First-principles data

| Formula | Case | Method | Remark | Result |
|---|---|---|---|---|
| dissociation of GeHI into GeI and H in the gas phase | - | CCSD(T)//ωB97X-D3(BJ) | not checked against measurements | 0 K bond dissociation energy 2.75 eV |
| SiH2Cl/C54-TiSi2(111) (Si-terminated, Si precoverage 8.8 nm⁻²) | cell cross-section 1.36 nm^2 | r²SCAN+rVV10//rev-vdW-DF2 | the same calculation in rev-vdW-DF2 missed its lab check on clean surfaces | formation energy (gas-phase references: SiH4, HCl, H2) -1.48 eV; adsorption energy relative to that on the clean surface (positive = destabilized) -0.14 eV |
| reaction TiCpCl2* → TiCpCl* + Cl* on N/Ti-terminated TiN(100) | - | rev-vdW-DF2 | this method puts whole depositions too far uphill | ΔEr (each adsorbed species calculated separately) 0.60 eV |
| homogeneous gas reaction in which ReF6 and Si2H6 swap ligands to yield ReHF5 and SiH3SiH2F | - | transition-state theory with Eckart tunneling on r²SCAN-D4//ωB97X-D3(BJ) | not checked against measurements; strong spin-orbit coupling is left out | log₁₀ of the second-order rate constant (cm³ molecule⁻¹ s⁻¹) in the infinite-pressure limit at 100 °C -25.0; log₁₀ of the second-order rate constant (cm³ molecule⁻¹ s⁻¹) in the infinite-pressure limit at 200 °C -22.8; log₁₀ of the second-order rate constant (cm³ molecule⁻¹ s⁻¹) in the infinite-pressure limit at 300 °C -21.2; log₁₀ of the second-order rate constant (cm³ molecule⁻¹ s⁻¹) in the infinite-pressure limit at 400 °C -20.2 |